Relaxed structures from a DFT study of Re on In's site in In3AlAs4 (P-43m)

They can include metastable forms and reference structures, such as a clean host or a free molecule. Learned potentials proposed many of the starting structures, and made any amorphous part.

A periodic cell (Al12As48In35Re), relaxed in r2SCAN+rVV10:
96
Lattice="5.9727 11.9455 5.9727 5.9727 5.9727 -11.9455 -5.9727 11.9455 -5.9727" pbc="T T T"
As 1.305 19.475 -16.36
In -0.002 14.935 -14.932
In 2.956 17.953 -14.929
As 4.554 13.351 -13.352
As 1.431 16.486 -13.373
As 4.524 25.301 -13.377
Al 0.012 17.952 -11.981
In 2.96 20.903 -11.979
Al 5.958 6.009 -11.908
In 3.01 8.96 -11.913
Al 0.003 11.946 -11.94
Al 5.985 11.914 -11.913
In 2.989 14.928 -11.945
Al 5.966 23.888 -11.944
As 1.44 13.363 -10.507
As -1.417 16.513 -10.546
As 4.544 16.493 -10.518
As 1.428 19.35 -10.518
As 4.53 22.454 -10.531
As 7.397 25.317 -10.517
As 4.658 10.397 -10.394
In 3.013 6.013 -8.963
In 0.001 8.964 -8.959
Re 5.966 8.967 -8.962
In -2.995 11.95 -8.952
In 3.007 11.915 -8.956
In 8.93 11.913 -8.961
In -0.006 14.94 -8.962
In 5.972 14.933 -8.959
In 2.985 17.921 -8.961
In 8.957 17.927 -8.959
In 5.974 20.909 -8.957
In 2.984 23.892 -8.965
As 4.665 7.531 -7.527
As 7.281 10.389 -7.528
As 1.417 10.526 -7.396
As -1.449 13.388 -7.386
As 4.539 13.376 -7.404
As 1.422 16.497 -7.4
As 7.399 16.496 -7.401
As 4.541 19.351 -7.401
As 10.516 19.353 -7.399
As 1.426 22.466 -7.401
As 7.415 22.461 -7.384
As 4.545 25.317 -7.4
In 2.988 2.992 -5.977
Al 0.008 5.976 -5.98
In -2.99 8.964 -5.968
In 3.008 8.966 -6.011
Al 5.957 11.909 -6.011
Al -0.012 11.95 -5.968
In 2.98 14.932 -5.976
In 8.953 14.929 -5.974
Al -0.004 17.925 -5.968
Al 5.972 17.923 -5.974
In 2.983 20.909 -5.968
In -3.017 14.937 -5.939
As 1.443 7.412 -4.563
As 7.392 13.344 -4.575
As 4.542 16.494 -4.55
As -1.447 10.532 -4.53
As 4.539 10.518 -4.548
As 1.422 13.377 -4.545
As -1.429 16.494 -4.547
As 10.51 16.49 -4.544
As 1.421 19.357 -4.534
As 7.396 19.35 -4.546
As 4.54 22.47 -4.54
In -0.001 2.991 -2.985
In -2.984 5.974 -2.984
In 2.99 5.975 -2.994
In -0.002 8.956 -2.983
In 5.971 8.963 -2.99
In 2.985 11.95 -2.99
In -0.006 14.936 -2.986
In 5.984 14.93 -3.008
In 2.987 17.923 -2.986
In -0.011 20.913 -2.966
As 1.432 4.549 -1.431
As 4.543 7.404 -1.43
As 1.428 10.518 -1.429
As -1.429 13.374 -1.429
As 4.551 13.381 -1.436
As 1.426 16.493 -1.428
As 7.418 16.504 -1.446
As 4.544 19.353 -1.426
As 1.415 22.489 -1.397
In 2.989 8.961 0.002
Al -0.003 11.946 -0.003
Al 5.974 11.951 -0.001
In 2.99 14.936 -0.003
As 1.429 7.404 1.429
As 4.547 10.524 1.431
As 1.425 13.377 1.423
As 7.401 13.38 1.427
As 4.55 16.498 1.423

A periodic cell (Al12As48In35Re, charge +1, atomic moments summing to 0.8 μB), relaxed in r2SCAN+rVV10:
96
Lattice="5.9727 11.9455 5.9727 5.9727 5.9727 -11.9455 -5.9727 11.9455 -5.9727" pbc="T T T"
As 1.3 19.471 -16.366
In 2.974 17.942 -14.906
As 4.558 13.345 -13.354
As 1.429 16.477 -13.379
As 4.517 25.3 -13.365
Al 0.03 17.943 -11.973
In 2.981 20.883 -11.961
Al 5.934 5.996 -11.919
In -2.98 14.931 -11.95
In 3.001 14.928 -11.944
Al 5.967 23.881 -11.946
As 1.441 13.36 -10.517
As 7.402 13.384 -10.511
As -1.414 16.51 -10.548
As 4.546 16.497 -10.518
As 1.426 19.354 -10.512
As 4.524 22.462 -10.527
As 7.393 25.311 -10.517
As 4.659 10.393 -10.393
In 2.992 6 -8.985
Re 5.971 8.966 -8.961
In -0.004 14.938 -8.957
In 5.972 14.943 -8.959
In 2.991 17.923 -8.959
In 8.949 17.924 -8.961
In 5.971 20.906 -8.958
In 2.976 23.891 -8.959
In 5.968 26.867 -8.96
In 2.987 11.931 -8.934
As 4.666 7.531 -7.528
As 7.28 10.389 -7.525
As 1.4 10.522 -7.398
As -1.462 13.38 -7.388
As 4.54 13.383 -7.408
As 1.424 16.5 -7.403
As 7.397 16.498 -7.4
As 4.539 19.356 -7.398
As 1.424 22.466 -7.398
As 7.419 22.467 -7.389
As 4.544 25.312 -7.402
In 2.989 8.986 -5.994
Al 5.94 11.918 -6.002
Al -0.019 11.955 -5.962
In 2.976 14.936 -5.974
In 8.94 14.928 -5.974
Al 0.006 17.931 -5.967
Al 5.963 17.918 -5.978
In 2.979 20.91 -5.969
In 8.96 20.885 -5.957
Al 5.97 23.884 -5.968
In -2.998 14.959 -5.949
As 1.444 7.402 -4.564
As 7.391 13.34 -4.574
As 4.54 16.491 -4.55
As -1.459 10.528 -4.537
As 4.541 10.513 -4.541
As 1.425 13.374 -4.547
As -1.414 16.491 -4.54
As 10.507 16.48 -4.539
As 1.424 19.361 -4.529
As 7.379 19.354 -4.542
As 4.532 22.471 -4.54
In -2.978 5.974 -2.993
In 3.003 5.978 -2.992
In 0.002 8.959 -2.982
In 5.972 8.963 -2.978
In 2.985 11.956 -2.985
In 0.014 14.936 -2.983
In 5.983 14.931 -3.011
In 2.984 17.92 -2.988
In -0.02 20.909 -2.968
In 5.95 20.909 -2.987
In 2.963 23.89 -2.984
As 1.432 4.544 -1.439
As 4.546 7.404 -1.423
As 1.432 10.518 -1.426
As -1.414 13.377 -1.43
As 4.555 13.384 -1.436
As 1.431 16.494 -1.426
As 7.425 16.502 -1.442
As 4.537 19.349 -1.427
As 1.405 22.484 -1.396
Al 0.033 5.949 0.026
In 2.996 8.966 0.004
Al 0.007 11.945 0.005
Al 5.972 11.95 -0.002
In 2.993 14.936 -0.007
Al 5.977 17.919 -0.014
In 2.972 20.901 -0.001
As 4.546 10.529 1.435
As 1.43 13.385 1.425
As 7.399 13.381 1.423
As 4.552 16.496 1.418
In 2.976 5.956 2.966
In 5.971 14.936 2.976
As 4.54 13.385 4.537

A periodic cell (Al6As24In17Re, charge +3, net moment 1 μB), relaxed in HSE06:
48
Lattice="-5.9727 -5.9727 5.9727 -5.9727 5.9727 5.9727 -5.9727 0 -11.9455" pbc="T T T"
As -7.237 1.566 -7.541
In -8.917 -2.931 -5.994
Al -11.885 -0.003 -5.98
Al -5.868 0.022 -5.995
In -8.984 3.046 -5.962
As -7.337 -1.409 -4.596
As -10.485 1.412 -4.547
As -4.533 1.472 -4.538
As -13.38 4.527 -4.531
As -10.68 -4.396 -4.405
As -13.216 -1.56 -4.414
In -8.906 -0.024 -3.05
Re -11.945 -2.973 -2.983
In -2.979 0.001 -2.989
In -11.934 2.982 -2.996
In -14.973 -0.019 -2.926
In -5.977 2.974 -2.949
As -10.664 -1.556 -1.561
As -10.496 4.529 -1.453
As -4.529 -1.432 -1.443
As -13.385 1.421 -1.436
As -7.421 1.392 -1.431
In -8.907 -3.046 -0.009
Al -11.994 -0.002 0.003
Al -5.968 -0.02 -0.014
Al -0.093 0.028 0.015
In -8.936 2.974 0.003
As -13.373 -1.431 1.443
As -7.408 -1.433 1.405
As -10.492 1.386 1.389
As -7.404 4.538 1.439
As -4.591 1.439 1.457
In -5.952 -2.994 2.943
In -3.003 -0.001 2.924
In -11.884 2.984 2.939
In -14.899 0.004 3.04
In -8.954 -0.026 2.984
In -6.019 2.982 3.026
As -7.399 -4.496 4.53
As -4.531 -1.432 4.531
As -13.314 1.443 4.51
As -10.501 -1.431 4.562
As -7.41 1.385 4.579
As -4.601 4.568 4.59
In -9.005 -3.047 5.971
Al -11.944 -0.02 5.982
In -8.972 2.973 5.96
As -10.486 1.392 7.397

A periodic cell (Al6As24In17Re, charge +2, net moment 2 μB), relaxed in HSE06:
48
Lattice="-5.9727 -5.9727 5.9727 -5.9727 5.9727 5.9727 -5.9727 0 -11.9455" pbc="T T T"
As -7.29 1.562 -7.522
As -10.548 4.573 -7.355
In -8.949 -2.939 -5.99
Al -11.898 -0.007 -5.968
Al -5.904 0.029 -5.993
In -8.965 3.034 -5.956
As -7.37 -1.404 -4.587
As -10.497 1.427 -4.547
As -4.541 1.456 -4.531
As -10.632 -4.404 -4.417
As -13.26 -1.549 -4.424
Re -11.947 -2.973 -2.981
In -8.936 -0.016 -3.031
In -2.984 -0.004 -2.987
In -11.94 2.995 -2.989
In -5.981 2.982 -2.956
In -14.947 -0.013 -2.938
As -10.632 -1.545 -1.544
As -4.537 -1.434 -1.44
As -13.386 1.435 -1.425
As -7.422 1.399 -1.43
As -10.505 4.533 -1.429
In -8.935 -3.033 -0.009
Al -11.991 -0.005 -0.004
Al -5.973 -0.013 -0.01
Al -0.069 0.032 0.021
In -8.942 2.975 0.007
As -7.412 -1.434 1.405
As -10.497 1.387 1.396
As -4.579 1.439 1.449
As -7.402 4.536 1.441
As -13.383 -1.411 1.455
In -2.982 0.013 2.938
In -11.906 2.986 2.941
In -5.956 -2.993 2.951
In -14.932 0.017 3.036
In -8.955 -0.024 2.986
In -6.001 2.986 3.03
As -7.4 -4.515 4.528
As -4.533 -1.414 4.523
As -13.331 1.442 4.524
As -10.502 -1.432 4.566
As -7.411 1.387 4.576
In -8.98 -3.033 5.977
Al -11.945 -0.013 5.983
In -8.97 2.974 5.961
As -10.489 1.397 7.4
As -7.41 4.531 7.402

A periodic cell (Al6As24In17Re, charge +4), relaxed in HSE06:
48
Lattice="-5.9727 -5.9727 5.9727 -5.9727 5.9727 5.9727 -5.9727 0 -11.9455" pbc="T T T"
As -7.233 1.618 -7.564
In -8.908 -2.899 -6.017
Al -11.884 0.005 -5.992
Al -5.861 -0.006 -5.96
In -9 3.077 -5.934
As -7.344 -1.41 -4.574
As -10.488 1.408 -4.551
As -4.543 1.482 -4.539
As -13.366 4.524 -4.529
As -10.683 -4.346 -4.378
As -13.226 -1.566 -4.375
Re -11.943 -2.965 -2.979
In -8.903 -0.005 -3.045
In -2.977 0.002 -2.982
In -11.935 2.968 -2.996
In -14.99 0.005 -2.917
In -5.981 2.969 -2.934
As -10.668 -1.553 -1.573
As -10.516 4.526 -1.453
As -4.527 -1.427 -1.444
As -13.389 1.425 -1.43
As -7.423 1.396 -1.415
In -8.9 -3.044 0.002
Al -12.008 0.007 0.017
Al -5.967 -0.02 -0.013
Al -0.102 0.003 -0.011
In -8.948 2.978 0.007
As -7.409 -1.422 1.406
As -10.484 1.381 1.39
As -7.416 4.54 1.442
As -13.372 -1.427 1.461
As -4.59 1.45 1.466
In -5.955 -2.993 2.926
In -3.015 -0.022 2.901
In -11.868 2.974 2.94
In -8.961 -0.036 2.99
In -6.045 2.968 3.028
In -14.889 -0.014 3.073
As -7.39 -4.481 4.535
As -4.54 -1.427 4.521
As -13.316 1.457 4.513
As -10.511 -1.427 4.566
As -7.433 1.382 4.585
As -4.606 4.561 4.574
In -9.022 -3.049 5.96
Al -11.954 -0.02 5.985
In -8.975 2.98 5.963
As -10.494 1.395 7.388

A periodic cell (Al6As24In17Re, charge -2, net moment 2 μB), relaxed in HSE06 with forces of up to 0.11 eV/Å left:
48
Lattice="-5.9727 -5.9727 5.9727 -5.9727 5.9727 5.9727 -5.9727 0 -11.9455" pbc="T T T"
As -7.391 -1.412 -10.505
In -8.884 0.061 -8.897
As -10.493 -1.401 -7.397
As -7.256 1.541 -7.445
Al -11.953 -0.007 -5.951
Al -5.991 0.008 -5.964
In -8.911 2.941 -5.985
Al -11.897 -5.936 -5.939
In -8.993 -3.029 -5.946
As -13.257 -1.498 -4.462
As -7.422 -1.436 -4.539
As -10.509 1.424 -4.534
As -4.519 1.427 -4.542
As -10.614 -4.415 -4.428
Re -12.024 -3.022 -3.034
In -14.876 -0.037 -3.02
In -2.973 0.003 -2.981
In -11.941 2.976 -2.978
In -5.97 2.982 -2.997
In -9.043 -0.093 -2.944
As -10.719 -1.617 -1.59
As -7.418 1.404 -1.454
As -16.449 -1.416 -1.409
As -4.546 -1.432 -1.429
As -13.374 1.422 -1.423
As -10.514 4.554 -1.428
In -9.021 -2.938 -0.073
Al -11.939 -0.065 -0.056
Al -5.972 0.018 0.013
In -8.958 2.979 -0.018
As -13.378 -1.426 1.437
As -7.422 -1.427 1.417
As -10.525 1.413 1.406
As -4.511 1.432 1.437
As -7.391 4.536 1.426
In -14.974 0.04 2.94
In -5.962 -2.954 2.991
In -8.957 0.019 2.983
In -11.963 2.973 2.976
In -5.934 3.006 2.998
As -7.385 -4.537 4.546
As -13.39 1.425 4.545
As -7.395 1.448 4.537
As -10.502 -1.431 4.551
In -8.903 -2.952 6.011
Al -11.939 0.018 5.968
In -8.952 2.998 5.989
As -10.512 1.439 7.419

A periodic cell (Al6As24In17Re, charge -4, net moment 2 μB), relaxed in HSE06:
48
Lattice="-5.9727 -5.9727 5.9727 -5.9727 5.9727 5.9727 -5.9727 0 -11.9455" pbc="T T T"
In -8.9 -0.003 -8.888
As -10.523 -1.441 -7.385
As -7.279 1.416 -7.423
In -8.86 2.938 -6.035
In -9.07 -3.13 -5.906
Al -6.027 -0.072 -5.927
As -10.47 1.425 -4.562
As -4.545 1.408 -4.571
As -13.202 -1.468 -4.528
As -7.488 -1.486 -4.519
As -13.362 4.538 -4.545
As -10.801 -4.361 -4.358
Re -12.218 -3.028 -3
In -6.036 -3.019 -2.986
In -14.823 -0.049 -3.048
In -3.002 -0.002 -2.997
In -11.927 2.944 -2.989
In -9.08 -0.111 -2.886
As -10.811 -1.677 -1.663
As -7.393 1.432 -1.457
As -16.426 -1.415 -1.435
As -4.577 -1.431 -1.434
As -13.357 1.407 -1.419
As -10.515 4.551 -1.44
In -9.066 -2.91 -0.128
Al -11.888 -0.085 -0.091
Al -17.848 0.027 0.035
Al -5.972 0.041 0.021
In -8.96 2.98 -0.024
As -13.357 -1.426 1.406
As -7.436 -1.413 1.406
As -10.532 1.424 1.415
As -4.479 1.428 1.437
As -7.388 4.548 1.412
In -15.029 0.059 2.847
In -11.93 -2.975 2.96
In -5.995 -2.954 2.984
In -8.956 0.037 2.983
In -5.911 3.019 2.967
As -7.393 -4.578 4.528
As -13.432 1.392 4.536
As -7.395 1.493 4.51
As -10.486 -1.431 4.551
Al -11.938 0.027 5.942
In -8.849 -2.952 6.019
Al -5.966 0.036 5.957
In -8.974 3.002 5.983
As -10.523 1.433 7.423

A periodic cell (Al6As24In17Re, charge -3, net moment 3 μB), relaxed in HSE06:
48
Lattice="-5.9727 -5.9727 5.9727 -5.9727 5.9727 5.9727 -5.9727 0 -11.9455" pbc="T T T"
In -8.914 0.02 -8.879
As -7.255 1.516 -7.523
As -10.531 -1.435 -7.384
Al -6.033 -0.005 -5.999
In -8.896 2.907 -6.045
In -9.042 -3.062 -5.917
Al -11.976 -0.027 -5.935
As -10.509 1.423 -4.558
As -4.55 1.409 -4.567
As -7.454 -1.443 -4.545
As -10.686 -4.455 -4.439
As -13.232 -1.543 -4.444
Re -11.963 -2.994 -3.003
In -6.024 -2.991 -2.991
In -14.866 -0.06 -3.044
In -2.999 -0.003 -2.996
In -11.954 2.957 -2.994
In -9.045 -0.068 -2.941
As -10.692 -1.554 -1.557
As -7.406 1.425 -1.458
As -16.457 -1.444 -1.442
As -4.567 -1.434 -1.432
As -13.397 1.424 -1.426
As -10.526 4.543 -1.445
In -9.041 -2.937 -0.078
Al -11.93 -0.03 -0.053
Al -17.88 -0.008 0.013
Al -5.983 0.02 0.013
In -8.968 2.981 -0.025
As -13.381 -1.437 1.393
As -7.427 -1.434 1.419
As -1.442 -1.432 1.432
As -10.534 1.439 1.426
As -4.507 1.413 1.428
As -7.4 4.537 1.417
In -14.998 0.021 2.889
In -11.948 -2.979 2.952
In -5.99 -2.979 2.999
In -8.969 0.017 2.98
In -5.939 2.982 2.971
As -7.413 -4.569 4.545
As -10.515 -1.434 4.54
As -13.429 1.414 4.526
As -7.399 1.44 4.53
Al -11.958 0.02 5.944
In -8.895 -2.942 6.023
In -8.969 2.981 5.977
As -10.532 1.426 7.41

A periodic cell (Al6As24In17Re, charge -1, net moment 1 μB), relaxed in HSE06:
48
Lattice="-5.9727 -5.9727 5.9727 -5.9727 5.9727 5.9727 -5.9727 0 -11.9455" pbc="T T T"
As -7.386 -1.419 -10.507
In -8.893 0.053 -8.924
As -10.49 -1.408 -7.418
As -7.312 1.572 -7.442
Al -11.925 -5.939 -5.96
In -8.957 -2.999 -5.994
Al -5.979 0.042 -5.972
Al -11.933 -0.054 -5.923
In -8.94 2.968 -5.936
As -7.41 -1.42 -4.558
As -10.579 -4.417 -4.498
As -10.511 1.412 -4.519
As -4.529 1.435 -4.516
As -13.2 -1.6 -4.405
Re -11.921 -3.076 -2.983
In -14.851 -0.083 -3.001
In -9.018 -0.084 -2.953
In -2.975 -0.012 -2.979
In -11.935 2.983 -2.974
In -5.972 2.988 -2.963
As -10.678 -1.591 -1.538
As -16.459 -1.424 -1.397
As -4.539 -1.444 -1.424
As -13.36 1.413 -1.429
As -7.423 1.4 -1.442
As -10.513 4.558 -1.415
In -9 -2.974 -0.035
Al -11.938 -0.047 -0.02
Al -5.971 0.004 0.008
In -8.951 2.981 -0.002
As -7.414 -1.441 1.419
As -10.509 1.41 1.422
As -4.524 1.424 1.438
As -7.382 4.524 1.445
As -13.381 -1.412 1.465
In -5.95 -2.984 2.98
In -14.973 0.049 2.973
In -8.948 -0.002 2.997
In -11.955 2.982 2.97
In -5.938 2.977 3.023
As -7.395 -4.537 4.534
As -10.487 -1.439 4.575
As -13.372 1.427 4.554
As -7.384 1.404 4.575
In -8.899 -2.975 6.024
Al -11.93 0.005 5.987
In -8.946 2.98 5.991
As -10.474 1.402 7.433

A periodic cell (Al6As24In17Re, net moment 2 μB), relaxed in HSE06 with forces of up to 0.10 eV/Å left:
48
Lattice="-5.9727 -5.9727 5.9727 -5.9727 5.9727 5.9727 -5.9727 0 -11.9455" pbc="T T T"
In -8.879 0.059 -8.942
As -10.474 -1.412 -7.435
As -7.289 1.584 -7.441
As -10.494 4.539 -7.375
In -8.948 -2.985 -6.003
Al -11.911 -0.049 -5.952
Al -5.963 0.042 -5.965
In -8.949 2.982 -5.929
As -7.403 -1.422 -4.559
As -10.603 -4.425 -4.517
As -10.508 1.407 -4.523
As -4.537 1.44 -4.505
As -13.358 4.549 -4.539
As -13.216 -1.589 -4.447
Re -11.9 -3.028 -2.981
In -14.863 -0.084 -2.986
In -9.009 -0.085 -2.967
In -2.976 -0.012 -2.98
In -11.935 2.986 -2.976
In -5.981 2.987 -2.948
As -10.664 -1.561 -1.473
As -4.534 -1.444 -1.425
As -13.364 1.411 -1.426
As -7.433 1.39 -1.44
As -10.516 4.553 -1.411
In -8.97 -3.01 -0.005
Al -11.964 -0.028 0.023
Al -5.967 -0.002 0
In -8.948 2.98 0
As -7.408 -1.435 1.417
As -10.502 1.413 1.428
As -4.532 1.421 1.447
As -7.387 4.523 1.447
As -13.397 -1.415 1.485
In -5.941 -2.985 2.966
In -8.948 -0.008 2.998
In -14.987 0.053 2.99
In -11.941 2.984 2.971
In -5.955 2.972 3.022
As -7.389 -4.533 4.52
As -13.365 1.426 4.542
As -10.491 -1.435 4.576
As -7.387 1.397 4.577
Al -5.971 -5.951 5.967
In -8.927 -3.013 5.996
Al -11.934 0 5.993
In -8.948 2.976 5.987
As -10.466 1.392 7.43

A periodic cell (Al6As24In17Re), relaxed in HSE06:
48
Lattice="-5.9727 -5.9727 5.9727 -5.9727 5.9727 5.9727 -5.9727 0 -11.9455" pbc="T T T"
In -8.911 0.025 -8.957
As -7.292 1.551 -7.513
As -10.488 -1.414 -7.41
Al -5.951 0.037 -5.999
In -8.924 2.989 -5.975
Al -11.947 -5.936 -5.927
In -8.971 -2.981 -5.95
Al -11.914 -0.035 -5.931
As -7.387 -1.407 -4.564
As -10.488 1.43 -4.535
As -4.536 1.434 -4.52
As -13.37 4.529 -4.54
As -10.608 -4.419 -4.413
As -13.244 -1.563 -4.412
Re -11.932 -2.996 -2.975
In -14.889 -0.045 -2.973
In -8.979 -0.049 -2.983
In -2.976 -0.013 -2.976
In -11.936 2.985 -2.976
In -5.98 2.983 -2.962
As -10.629 -1.561 -1.54
As -4.535 -1.451 -1.427
As -16.478 -1.406 -1.387
As -13.382 1.431 -1.413
As -7.418 1.398 -1.431
As -10.5 4.531 -1.413
In -8.979 -3.002 -0.023
Al -11.955 -0.035 -0.02
Al -5.969 -0.013 0.006
In -8.949 2.964 0.013
As -7.412 -1.453 1.418
As -10.51 1.392 1.425
As -4.536 1.424 1.439
As -13.384 -1.411 1.459
As -7.39 4.52 1.45
In -5.945 -2.99 2.979
In -14.959 0.031 3.005
In -8.947 -0.021 2.995
In -11.944 2.978 2.968
In -5.95 2.979 3.024
As -7.387 -4.54 4.538
As -10.488 -1.451 4.569
As -13.356 1.423 4.555
As -7.382 1.391 4.566
In -8.917 -3 6.008
Al -11.93 -0.014 5.99
In -8.946 2.964 5.975
As -10.479 1.401 7.42

A periodic cell (Al6As24In17Re, charge +1, net moment 3 μB), relaxed in HSE06:
48
Lattice="-5.9727 -5.9727 5.9727 -5.9727 5.9727 5.9727 -5.9727 0 -11.9455" pbc="T T T"
In -8.872 0.071 -8.999
As -7.275 1.591 -7.443
As -10.499 4.533 -7.399
In -8.942 -2.963 -6.03
Al -11.882 -0.025 -5.994
Al -5.936 0.031 -5.958
In -8.958 3.008 -5.93
As -10.635 -4.42 -4.554
As -7.407 -1.419 -4.57
As -13.352 4.544 -4.562
As -13.211 -1.585 -4.5
As -10.501 1.411 -4.535
As -4.546 1.45 -4.505
Re -11.896 -3.008 -2.991
In -14.866 -0.081 -2.989
In -9.009 -0.082 -2.986
In -2.98 -0.017 -2.995
In -11.937 2.989 -2.992
In -6.004 2.985 -2.949
As -10.681 -1.545 -1.437
As -4.53 -1.442 -1.434
As -13.369 1.414 -1.442
As -7.446 1.379 -1.441
As -10.523 4.551 -1.425
In -8.959 -3.014 0.014
Al -11.993 0.002 0.045
Al -5.968 -0.011 -0.012
In -8.954 2.979 -0.009
As -7.402 -1.431 1.417
As -10.506 1.419 1.424
As -4.538 1.431 1.422
As -7.396 4.523 1.43
As -13.419 -1.397 1.491
In -5.923 -2.986 2.941
In -8.954 -0.011 2.987
In -14.999 0.072 3.01
In -11.936 2.993 2.966
In -5.968 2.969 2.997
As -7.383 -4.526 4.49
As -4.482 -1.395 4.479
As -13.366 1.442 4.537
As -10.503 -1.434 4.555
As -7.391 1.397 4.561
Al -5.995 -5.967 5.922
In -8.942 -3.024 5.949
Al -11.941 -0.007 5.978
In -8.951 2.973 5.971
As -10.457 1.378 7.408

A periodic cell (Al6As24In17Re, charge +1, net moment 1 μB), relaxed in HSE06:
48
Lattice="-5.9727 -5.9727 5.9727 -5.9727 5.9727 5.9727 -5.9727 0 -11.9455" pbc="T T T"
As -7.288 1.554 -7.534
As -10.485 -1.418 -7.426
In -8.953 -2.958 -5.97
Al -11.898 -0.023 -5.961
Al -5.928 0.04 -6.008
In -8.946 3.016 -5.982
As -7.371 -1.404 -4.58
As -10.483 1.427 -4.549
As -4.543 1.449 -4.528
As -10.62 -4.413 -4.417
As -13.241 -1.555 -4.431
Re -11.937 -2.984 -2.987
In -14.913 -0.035 -2.968
In -8.959 -0.042 -3.015
In -2.979 -0.004 -2.989
In -11.937 2.988 -2.992
In -5.988 2.985 -2.961
As -10.637 -1.555 -1.549
As -16.5 -1.401 -1.4
As -4.532 -1.445 -1.443
As -13.387 1.431 -1.428
As -7.43 1.397 -1.439
As -10.502 4.53 -1.429
In -8.961 -3.02 -0.02
Al -11.973 -0.024 -0.018
Al -5.97 -0.014 -0.017
In -8.953 2.965 0.008
As -7.411 -1.443 1.401
As -10.512 1.39 1.41
As -4.554 1.432 1.428
As -7.401 4.527 1.439
As -13.39 -1.412 1.451
In -2.956 0.02 2.943
In -5.94 -2.988 2.952
In -14.947 0.028 3.021
In -8.95 -0.021 2.981
In -11.931 2.98 2.955
In -5.971 2.983 3.01
As -7.385 -4.523 4.52
As -13.345 1.43 4.539
As -10.494 -1.438 4.559
As -7.385 1.389 4.554
Al -6 -5.93 6
In -8.943 -3.018 5.977
Al -11.934 -0.016 5.985
In -8.948 2.965 5.953
As -10.474 1.401 7.4
As -7.398 4.529 7.391

A periodic cell (Al6As24In17Re, charge +3, net moment 1 μB), relaxed in DD-RSH-CAM:
48
Lattice="-5.9727 -5.9727 5.9727 -5.9727 5.9727 5.9727 -5.9727 0 -11.9455" pbc="T T T"
As -7.233 1.565 -7.538
As -10.505 -1.431 -7.411
In -8.92 -2.938 -5.989
Al -11.885 -0.006 -5.977
Al -5.869 0.025 -5.997
In -8.981 3.039 -5.967
As -7.335 -1.405 -4.601
As -10.486 1.408 -4.549
As -4.537 1.472 -4.542
As -13.376 4.532 -4.531
As -10.684 -4.397 -4.408
As -13.211 -1.559 -4.416
Re -11.945 -2.973 -2.983
In -8.91 -0.03 -3.046
In -2.979 0.004 -2.989
In -11.934 2.979 -2.996
In -14.969 -0.026 -2.93
In -5.979 2.975 -2.949
As -10.668 -1.555 -1.558
As -10.499 4.533 -1.453
As -4.532 -1.429 -1.441
As -13.384 1.416 -1.433
As -7.42 1.387 -1.428
In -8.91 -3.041 -0.015
Al -11.993 -0.004 0
Al -5.968 -0.019 -0.013
Al -0.092 0.031 0.018
In -8.937 2.974 0.002
As -13.372 -1.429 1.439
As -7.405 -1.431 1.401
As -10.495 1.381 1.384
As -7.401 4.541 1.437
As -4.594 1.436 1.456
In -5.95 -2.994 2.942
In -3.001 0.004 2.931
In -11.885 2.984 2.936
In -14.902 0.009 3.033
In -8.954 -0.027 2.984
In -6.018 2.983 3.029
As -7.395 -4.496 4.534
As -13.311 1.441 4.512
As -10.503 -1.429 4.567
As -7.407 1.38 4.584
As -4.603 4.572 4.596
In -9.001 -3.042 5.978
Al -11.944 -0.019 5.981
In -8.972 2.973 5.962
As -10.488 1.387 7.394

A periodic cell (Al6As24In17Re, charge +2, net moment 2 μB), relaxed in DD-RSH-CAM:
48
Lattice="-5.9727 -5.9727 5.9727 -5.9727 5.9727 5.9727 -5.9727 0 -11.9455" pbc="T T T"
As -7.29 1.562 -7.522
As -10.548 4.573 -7.355
In -8.949 -2.939 -5.99
Al -11.898 -0.007 -5.968
Al -5.904 0.029 -5.993
In -8.965 3.034 -5.956
As -7.37 -1.404 -4.587
As -10.497 1.427 -4.547
As -4.541 1.456 -4.531
As -10.632 -4.404 -4.417
As -13.26 -1.549 -4.424
Re -11.947 -2.973 -2.981
In -8.936 -0.016 -3.031
In -2.984 -0.004 -2.987
In -11.94 2.995 -2.989
In -5.981 2.982 -2.956
In -14.947 -0.013 -2.938
As -10.632 -1.545 -1.544
As -4.537 -1.434 -1.44
As -13.386 1.435 -1.425
As -7.422 1.399 -1.43
As -10.505 4.533 -1.429
In -8.935 -3.033 -0.009
Al -11.991 -0.005 -0.004
Al -5.973 -0.013 -0.01
Al -0.069 0.032 0.021
In -8.942 2.975 0.007
As -7.412 -1.434 1.405
As -10.497 1.387 1.396
As -4.579 1.439 1.449
As -7.402 4.536 1.441
As -13.383 -1.411 1.455
In -2.982 0.013 2.938
In -11.906 2.986 2.941
In -5.956 -2.993 2.951
In -14.932 0.017 3.036
In -8.955 -0.024 2.986
In -6.001 2.986 3.03
As -7.4 -4.515 4.528
As -4.533 -1.414 4.523
As -13.331 1.442 4.524
As -10.502 -1.432 4.566
As -7.411 1.387 4.576
In -8.98 -3.033 5.977
Al -11.945 -0.013 5.983
In -8.97 2.974 5.961
As -10.489 1.397 7.4
As -7.41 4.531 7.402

A periodic cell (Al6As24In17Re, charge +4), relaxed in DD-RSH-CAM with forces of up to 0.12 eV/Å left:
48
Lattice="-5.9727 -5.9727 5.9727 -5.9727 5.9727 5.9727 -5.9727 0 -11.9455" pbc="T T T"
As -7.225 1.619 -7.565
In -8.914 -2.906 -6.01
Al -11.885 0.001 -5.987
Al -5.865 -0.004 -5.964
In -8.995 3.069 -5.94
As -7.342 -1.406 -4.578
As -10.489 1.403 -4.555
As -4.548 1.482 -4.546
As -13.362 4.53 -4.528
As -10.691 -4.346 -4.378
As -13.215 -1.567 -4.372
Re -11.942 -2.966 -2.979
In -8.909 -0.013 -3.04
In -2.977 0.007 -2.982
In -11.934 2.964 -2.997
In -14.984 -0.003 -2.922
In -5.982 2.97 -2.933
As -10.679 -1.553 -1.575
As -10.52 4.533 -1.454
As -4.53 -1.424 -1.443
As -13.389 1.422 -1.426
As -7.421 1.391 -1.412
In -8.906 -3.036 -0.008
Al -12.008 0.003 0.014
Al -5.965 -0.018 -0.012
Al -0.098 0.006 -0.008
In -8.95 2.98 0.004
As -7.407 -1.42 1.4
As -10.486 1.375 1.384
As -7.414 4.543 1.44
As -13.371 -1.425 1.457
As -4.591 1.448 1.465
In -5.953 -2.991 2.925
In -3.01 -0.016 2.91
In -11.868 2.973 2.937
In -8.961 -0.039 2.99
In -6.045 2.967 3.031
In -14.894 -0.006 3.064
As -7.385 -4.479 4.541
As -4.541 -1.424 4.525
As -13.315 1.455 4.514
As -10.513 -1.426 4.572
As -7.431 1.377 4.591
As -4.608 4.565 4.578
In -9.015 -3.042 5.97
Al -11.956 -0.019 5.983
In -8.975 2.981 5.967
As -10.496 1.389 7.385
